DFT results

Q: What does DFT-PBE give for the (110) surface of Ba$_{3}$Sr (Fm$\bar{3}$m, cubic) (10.3 Å thick layer)?
A: The work function is 2.4 eV.

Task: estimate the DFT (r2SCAN) result for a (110) thin film of CoFe (thickness ≈ 10 Å).
Answer: work function 4.9 eV

Task: estimate the DFT-PBEsol result for the (010) surface of ScVSiGe (Pmc2$_{1}$, orthorhombic) (5.1 Å thick layer).
Answer: work function 4.4 eV

Q: What does DFT-PBE give for the (100) surface of HfZrC$_{2}$ (P4/nmm, tetragonal) (9.8 Å thick layer)?
A: The work function is 3.4 eV.

Q: What does r2SCAN+SOC give for a free-standing 2D crystal of GeBi$_{2}$Te$_{4}$ (R3m, rhombohedral) (number of layers: 1) (remark: doubtful)?
A: The work function is 4.8 eV.

Q: What does PBE+D3(BJ) give for a free-standing 2D crystal of VOClBr (Imm2, orthorhombic) (number of layers: 1) (remark: doubtful)?
A: The work function is 5.9 eV.

Q: What does DFT (r2SCAN) give for the (100) surface of thorium diantimonide (P4/nmm, tetragonal) (10.9 Å thick layer)?
A: The work function is 4.2 eV.

Q: What does PBE+D3 give for the (10-10) surface of GaAl (R-3m) (6.7 Å film)?
A: The work function is 4.3 eV.

Q: What does DFT-PBE give for the (010) surface of ZrTiSi$_{4}$ (Amm2, orthorhombic) (3.6 Å thick layer)?
A: The work function is 4.5 eV.

Task: estimate the DFT-PBE result for the (10$\bar{1}$0) surface of dhcp cobalt metal (P6$_{3}$/mmc, hexagonal) (6.5 Å thick layer).
Answer: work function 4.8 eV
Experiment gives Co (hcp, P63/mmc) a work function of 5 eV.

Task: estimate the revTPSS result for an Al dopant on a Pt site (Al$_{\mathrm{Pt}}$) in a sheet of platinum(IV) sulfide (25% Al-doped).
Answer: work function 6.5 eV

Q: What does WC give for the (111) surface of simple cubic germanium (9.2 Å thick layer)?
A: The work function is 4.5 eV.
In the lab, Ge (Fd-3m) shows a work function of 4.8 eV (single crystal, (111) face, 300 K, cleaved surface, photoelectric).

Q: What does DFT (LDA) give for a neutral missing Bi atom (v$_{\mathrm{Bi}}$) (site 1 of 2) in a sheet of Bi$_{2}$InSbTe$_{6}$ (20-atom supercell)?
A: The work function is 5.4 eV.

Q: What does DFT (r2SCAN) give for the (100) surface of NaAlSi (P4/nmm) (6.1 Å film)?
A: The work function is 3.8 eV.

Task: estimate the DFT (LDA) result for the (001) surface of Co$_{2}$GaAs (P2$_{1}$, monoclinic) (9.4 Å thick layer).
Answer: work function 4.8 eV

Task: estimate the DFT (r2SCAN) result for the (100) surface of WIrO$_{4}$ (Cmmm, orthorhombic) (6.6 Å thick layer).
Answer: work function 6.0 eV

Q: What does DFT (LDA) give for the (11$\bar{2}$0) surface of HfMoCN (P3m1, trigonal) (5.9 Å thick layer)?
A: The work function is 3.8 eV.

Task: estimate the DFT-PBEsol result for the (100) surface of CePt$_{2}$Si$_{2}$ (P4/nmm, tetragonal) (4.2 Å thick layer).
Answer: work function 4.3 eV

Q: What does DFT (LDA) give for the (101) surface of gamma-titanium monoaluminide (11.5 Å thick layer)?
A: The work function is 4.5 eV.

Task: estimate the DFT (r2SCAN) result for the (110) surface of TiNbRu$_{2}$ (P4/mmm, tetragonal) (8.7 Å thick layer).
Answer: work function 4.5 eV

Task: estimate the DFT-PBEsol result for the (010) surface of Ta2NbWMo2 (Cmm2) (4.6 Å film).
Answer: work function 4.7 eV

Q: What does DFT-PBE give for the (001) surface of epsilon-iron monosilicide (11.1 Å thick layer) (remark: doubtful)?
A: The work function is 4.6 eV.

Q: What does PBE+D3(BJ) give for the (010) surface of LiAuAsCl (Pmmn, orthorhombic) (11.9 Å thick layer)?
A: The work function is 4.8 eV.

Q: What does DFT (LDA) give for the (110) surface of MnFeCo$_{2}$ (P4mm, tetragonal) (3.4 Å thick layer)?
A: The work function is 4.7 eV.

Task: estimate the DFT-PBEsol result for the (10$\bar{1}$0) surface of Zr$_{2}$VN$_{3}$ (P$\bar{3}$m1, trigonal) (10.9 Å thick layer) (remark: doubtful).
Answer: work function 3.4 eV

Task: estimate the AM05 result for the (001) surface of ZrTa$_{2}$C$_{3}$ (Immm, orthorhombic) (4.8 Å thick layer).
Answer: work function 4.1 eV

Q: What does DFT-PBEsol give for the (100) surface of IrPdGe (P4/nmm, tetragonal) (5.7 Å thick layer)?
A: The work function is 5.0 eV.

Q: What does DFT-PBEsol give for the (110) surface of cerium monosulfide (Fm$\bar{3}$m, cubic) (9.9 Å thick layer)?
A: The work function is 2.4 eV.
As measured, CeS (phase not stated) has a work function of 3.95 eV (1700 K, thermionic emission).

Task: estimate the DFT-PBEsol result for the (100) surface of gallium(III) antimonide (I$\bar{4}$m2, tetragonal) (13.6 Å thick layer).
Answer: work function 4.4 eV
Measurements on GaSb (F-43m) find a work function of 4 eV (single crystal, (100) face, p-type).

Q: What does DFT-PBE give for the (100) surface of B3N2As (C2/m) (10.8 Å film)?
A: The work function is 4.9 eV.

Task: estimate the DFT (LDA) result for the (100) surface of CoNiSi4 (P4/nmm) (5.6 Å film).
Answer: work function 5.1 eV

Q: What does DFT-PBEsol give for the (11$\bar{2}$0) surface of HfNb$_{2}$VC$_{4}$ (R3m, rhombohedral) (7.9 Å thick layer)?
A: The work function is 3.9 eV.